DFT results

Within BEEF-vdW on rev-vdW-DF2 geometries, an ordered monolayer of the thiol C6H5F9S (R-SH → RS* + H*, R = 1H,1H,2H,2H-perfluorohexyl, H* on a surface anion) on bare ZnO(10-10) in the wurtzite structure (2.39 molecules per nm², 2 per cell) (remark: not checked against measurements) is found to have an average reaction energy per adsorbate (uncoated surface and gas as reference, negative = favourable) of -2.23 eV. Within rev-vdW-DF2, an ordered monolayer of the alcohol C10H5F17O (R-OH → RO* + ½ H2, R = 1H,1H,2H,2H-perfluorodecyl) on pristine Ru(0001) (3.17 molecules per nm², 2 per cell) (remark: not checked against measurements) is found to have an average reaction energy per adsorbate (uncoated surface and gas as reference, negative = favourable) of -1.41 eV, a grafting energy per unit area from the vapour onto the ungrafted surface (negative = favourable) of -4.5 eV/nm² and a φ (uncoated substrate) of 5.35 eV. Within rev-vdW-DF2, an ordered monolayer of the amine C6H7N (R-NH2 → RNH2*, R = phenyl) on clean rutile TiO<sub>2</sub> (110) surface (5.23 molecules per nm², 2 per cell) (remark: not checked against measurements; sensitive to the slab's thickness; not every molecule is bonded to the surface) is found to have an average reaction energy per adsorbate (uncoated surface and gas as reference, negative = favourable) of -1.10 eV and a grafting energy per unit area from the vapour onto the ungrafted surface (negative = favourable) of -5.7 eV/nm². Within rev-vdW-DF2, an ordered monolayer of the carboxylic acid C9H18O2 (R-COOH → RCOO* + ½ H2, R = octyl) on unfunctionalized TiC(100) (4.29 molecules per nm², 2 per cell) (remark: not checked against measurements) is found to have an average reaction energy per adsorbate (uncoated surface and gas as reference, negative = favourable) of -1.64 eV, a grafting energy per unit area from the vapour onto the ungrafted surface (negative = favourable) of -7.0 eV/nm² and a φ (uncoated substrate) of 4.69 eV. Within optB88-vdW on rev-vdW-DF2 geometries, an ordered monolayer of the amine C6H7N (R-NH2 → RNH2*, R = phenyl) on pristine Al(111) (4.15 molecules per nm², 2 per cell) (remark: not checked against measurements; a thicker slab binds a little more weakly; not every molecule is bonded to the surface) is found to have an average reaction energy per adsorbate (uncoated surface and gas as reference, negative = favourable) of -1.05 eV. Within r²SCAN+rVV10 on rev-vdW-DF2 geometries, an ordered monolayer of the amine C6H7N (R-NH2 → RNH2*, R = phenyl) on bare Cu(110) (4.46 molecules per nm², 2 per cell) (remark: not checked against measurements; a thicker slab binds a little more weakly) is found to have an average reaction energy per adsorbate (uncoated surface and gas as reference, negative = favourable) of -1.15 eV. Within optB88-vdW on rev-vdW-DF2 geometries, an ordered monolayer of the phosphonic acid C6H2F5O3P (R-PO(OH)2 → RPO3H* + ½ H2, R = pentafluorophenyl) on pristine Ta(110) (4.35 molecules per nm², 2 per cell) (remark: not checked against measurements) is found to have an average reaction energy per adsorbate (uncoated surface and gas as reference, negative = favourable) of -3.64 eV. Within BEEF-vdW on rev-vdW-DF2 geometries, an ordered monolayer of the silanetriol C12H28O3Si (O-H* + R-Si(OH)3 → O-Si(OH)2R* + H2O, R = dodecyl) on hydroxylated rutile SnO2(110), with 4.7 terminal OH and 4.7 bridging OH per nm² (4.66 molecules per nm², 2 per cell) (remark: not checked against measurements; sensitive to the slab's thickness; the silanes aren't cross-linked; includes a rearrangement of the surface) is found to have an average reaction energy per adsorbate (uncoated surface and gas as reference, negative = favourable) of -0.56 eV.